Calculated properties

Formula, Symmetry, Method, Width of hyperbolic range [eV], Mean interband ε2 from 800 to 2500 nm
TmNiGa, Pnma, DFT (r2SCAN), 0.00, 41
Mg2Pd5Sb2, "P4/mmm, no. 123", DFT (r2SCAN), 0.00, 48
Hf4FeAl, "P4/mcc, no. 124", DFT (r2SCAN), 0.00, 39
Lu2Zn17, R-3m, DFT (r2SCAN), 0.00, 52
Ca3Hg2In, "P4/mmm, no. 123", DFT (r2SCAN), 0.00, 20
Mg3Rh2In2, "R-3m, no. 166", DFT (r2SCAN), 0.00, 23
CrMn2Zn, "P4/mmm, no. 123", DFT (r2SCAN), 0.00, 23
BaCuF6, R-3m, DFT (r2SCAN), 0.11, 0.51